Simulation summary

## ZnWO4 (P2/c), Sb substituting for Zn, 1 in 4
PBEsol results
net spin magnetisation per cell: 0.969 Bohr magnetons
max. atomic spin moment m<sub>s</sub>: 0.142 Bohr magnetons